Within PBEsol, tetragonal zinc sulphate (I-4, tetragonal) (remark: without LO-TO splitting) is found to have an ω_max(Γ) of 1064 cm^-1.

Within LDA, Hg3PO4I (P213) (remark: doubtful: it includes the strain energy of another functional's geometry) is found to have a heat of formation of -1.30 eV/atom.

paraelectric LiNbO3 (R-3c) was studied in SevenNet-l3i5 (machine-learned potential), where its Voigt–Reuss–Hill shear modulus equals 80.30 GPa, its Young's modulus (Voigt–Reuss–Hill average) equals 202.8 GPa, its elastic stiffness coefficient c11 equals 254.5 GPa, its elastic stiffness coefficient c12 equals 77.94 GPa, its elastic stiffness coefficient c13 equals 97.98 GPa and its elastic stiffness coefficient c33 equals 224.7 GPa. Measurements on LiNbO3 (R3c) find a shear modulus of 68 GPa and a Young's modulus of 170 GPa.

PdCoOS (R3m) was studied in SevenNet-l3i5 (machine-learned potential), where its bulk modulus B0 equals 142 GPa.

Ruddlesden-Popper ZrBa2S4 was studied in LDA (remark: without LO-TO splitting), where its ω_max(Γ) equals 390 cm^-1.

monoclinic GaScY2N4 (P2/m, monoclinic) (on the lattice of Y2ScInN4) was studied in HSE03, where its calculated E_gap equals 1.41 eV.

hexagonal Zn2MgO3 (P6_3mc, hexagonal) (+3% biaxial strain in the (10-10) plane, other dimensions held) was studied in PBE (remark: doubtful: the differences between the cells may be largely numerical noise or rounding), where its CBM effective mass equals 0.20 m0.

orthorhombic NbTaSe5 (Amm2, orthorhombic) was studied in PBE, where its calculated E_gap equals 0.00 eV.

Within PBEsol, tetragonal magnesium tantalate (P4_2/mnm, tetragonal) (at 4 GPa) (remark: without LO-TO splitting) is found to have an ω_max(Γ) of 897 cm^-1.

Within HSEsol, Ga2InBN4 (Cm) is found to have a calculated smallest direct gap of 2.251 eV.

monoclinic SnGeTe2 (Cm, monoclinic) (-0.5% biaxial strain in the (100) plane) was studied in PBEsol, where its mean atomic volume equals 28.2 Å^3/atom.

Within PBEsol, rock-salt VO (Fm-3m) (+3% biaxial strain in the (110) plane, other dimensions held) is found to have an electronic density of states near the Fermi level (within about 0.4 eV) of 0.669 states/eV per atom, a maximum local spin moment of 1.975 μ_B and a mean in-plane stress (negative in compression) of 10.78 GPa.